Crystal, Theory, Remark, Result
HZO glass (Hf:Zr = 78:22), r2SCAN+rVV10, a learned potential made the glass, high-frequency relative permittivity (ε∞) 4.48; static dielectric constant κ 20.6
Al₂₀.₈B₁₀Si₇.₇O₆₁.₅ glass, r2SCAN+rVV10, a learned potential made the glass; this method failed its lab check; its conductivities tend to be low, κ at room temperature in the Allen-Feldman model 0.977 W m⁻¹ K⁻¹; 300 K thermal diffusivity 0.474 mm²/s
"germanium-antimony-selenium glass (9 at.% Ge, 30 at.% Sb and 61 at.% Se)", r2SCAN+rVV10, a learned potential made the glass; this method failed its lab check; its conductivities tend to be low, κ at room temperature in the Allen-Feldman model 0.165 W m⁻¹ K⁻¹; 300 K thermal diffusivity 0.126 mm²/s
Al₂₃.₆Zr₁₀.₉Hf₇.₆O₂₉N₂₉ glass, r2SCAN+rVV10, a learned potential made the glass; this method failed its lab check; its conductivities tend to be low, harmonic (Allen-Feldman) thermal conductivity at 600 K 1.14 W m⁻¹ K⁻¹